Calculated properties

crystal; space group; functional; remark; result
β′-As2Te3; -; r2SCAN with spin–orbit coupling; The undoped crystal's own electrons and holes change the coefficient by 10 μV/K or more up to 10¹⁹ per cm³ at 600 K and up to 10²⁰ at 900 K, and the second set's often at heavier doping and lower temperature too. Those values, of which some even have their sign reversed, hang on the gap, and on giving electrons and holes the same relaxation time. r2SCAN usually makes a gap too narrow. In the DFT code and without spin-orbit coupling, HSE06 gives these bands a gap of 0.62 eV; "undoped Seebeck coefficient (300 K) -120 μV/K; undoped Seebeck coefficient (600 K) -40 μV/K; undoped Seebeck coefficient (900 K) -13 μV/K"
TlAgI2; I4/mcm; r2SCAN with spin–orbit coupling; -; undoped Seebeck coefficient (900 K) -569 μV/K
tetragonal Ga2SiSe; I-42d, no. 122; r2SCAN with spin–orbit coupling; -; "undoped Seebeck coefficient (600 K) -498 μV/K; undoped Seebeck coefficient (900 K) -320 μV/K"
Sb3AsS6; Pmc21; r2SCAN with spin–orbit coupling; The undoped crystal's own electrons and holes change the coefficient by 10 μV/K or more up to 10¹⁸ per cm³ at 900 K, and the second set's often at heavier doping and lower temperature too. Those values hang on the gap, and on giving electrons and holes the same relaxation time. r2SCAN usually makes a gap too narrow. HSE06 gives these bands a gap of 1.42 eV; "undoped Seebeck coefficient (600 K) -532 μV/K; undoped Seebeck coefficient (900 K) -371 μV/K"
tetragonal ordered ZnTe0.5Se0.5; P-4m2, no. 115; HSE06 with spin–orbit coupling; -; "undoped Seebeck coefficient (a, 900 K) -534 μV/K; undoped Seebeck coefficient (c, 900 K) -647 μV/K"
RhSi3P3; P21; HSE06 with spin–orbit coupling; -; undoped Seebeck coefficient (900 K) -60 μV/K
tetragonal Ca4Bi2Te; I-42d, no. 122; r2SCAN with spin–orbit coupling; The undoped crystal's own electrons and holes change the coefficient by 10 μV/K or more up to 10¹⁸ per cm³ at 900 K, and the second set's often at heavier doping and lower temperature too. Those values hang on the gap, and on giving electrons and holes the same relaxation time. r2SCAN usually makes a gap too narrow. HSE06 gives these bands a gap of 1.19 eV; "undoped Seebeck coefficient (a, 600 K) 627 μV/K; undoped Seebeck coefficient (a, 900 K) 436 μV/K; undoped Seebeck coefficient (c, 600 K) 461 μV/K; undoped Seebeck coefficient (c, 900 K) 342 μV/K"
tetragonal Zn4O3S; I-42m, no. 121; r2SCAN with spin–orbit coupling; -; undoped Seebeck coefficient (900 K) -543 μV/K
rhombohedral CdGa4Sb4Se; R3m, no. 160; HSE06 with spin–orbit coupling; -; "undoped Seebeck coefficient (300 K) -514 μV/K; undoped Seebeck coefficient (600 K) -309 μV/K; undoped Seebeck coefficient (900 K) -254 μV/K"
monoclinic RuP4; -; r2SCAN with spin–orbit coupling; The undoped crystal's own electrons and holes change the coefficient by 10 μV/K or more up to 10¹⁹ per cm³ at 900 K, and the second set's often at heavier doping and lower temperature too. Those values hang on the gap, and on giving electrons and holes the same relaxation time. r2SCAN usually makes a gap too narrow. HSE06 gives these bands a gap of 1.49 eV; "undoped Seebeck coefficient (best conducting, 600 K) 256 μV/K; undoped Seebeck coefficient (best conducting, 900 K) 178 μV/K; undoped Seebeck coefficient (second, 600 K) -251 μV/K; undoped Seebeck coefficient (second, 900 K) -187 μV/K; undoped Seebeck coefficient (third, 600 K) 385 μV/K; undoped Seebeck coefficient (third, 900 K) 267 μV/K"
stannite Cu2HgSnSe4; I-42m; r2SCAN with spin–orbit coupling; The undoped crystal's own electrons and holes change the coefficient by 10 μV/K or more up to 10¹⁹ per cm³ at 300 K, up to 10²⁰ at 600 K and up to 10²⁰ at 900 K, and the second set's often at heavier doping and lower temperature too. Those values, of which some even have their sign reversed, hang on the gap, and on giving electrons and holes the same relaxation time. r2SCAN can close a real gap; "undoped Seebeck coefficient (a, 300 K) -58 μV/K; undoped Seebeck coefficient (a, 600 K) -76 μV/K; undoped Seebeck coefficient (a, 900 K) -73 μV/K; undoped Seebeck coefficient (c, 300 K) -62 μV/K; undoped Seebeck coefficient (c, 600 K) -72 μV/K; undoped Seebeck coefficient (c, 900 K) -72 μV/K"
LaNb7O12; P21/c; r2SCAN with spin–orbit coupling; The undoped crystal's own electrons and holes change the coefficient by 10 μV/K or more up to 10¹⁹ per cm³ at 600 K and up to 10²⁰ at 900 K, and the second set's often at heavier doping and lower temperature too. Those values hang on the gap, and on giving electrons and holes the same relaxation time. r2SCAN usually makes a gap too narrow. In the DFT code and without spin-orbit coupling, HSE06 gives these bands a gap of 1.21 eV; "undoped Seebeck coefficient (third, 300 K) -85 μV/K; undoped Seebeck coefficient (third, 600 K) -231 μV/K; undoped Seebeck coefficient (third, 900 K) -174 μV/K"